Computed values

gaseous Co(MeCp)(C4H6), name: (butadiene)(methylcyclopentadienyl)cobalt / ωB97X-D3(BJ) / Hirshfeld partial charge on cobalt: 0.09 e / Hirshfeld (stockholder) charge of the MeCp moiety: 0.01 e / Hirshfeld charge on the butadiene ligand: -0.10 e